Compound & Symmetry & Functional & Remark & Energy of mixing from Mg2C and Cd2C in the Fm-3m structure [meV/atom] \\
\hline
ordered Mg$_{1.25}$Cd$_{0.75}$C & P-43m & MACE-MPA-0 (machine-learned potential) & doubtful: the cell and its end members may not have kept one structure & -19.71 \\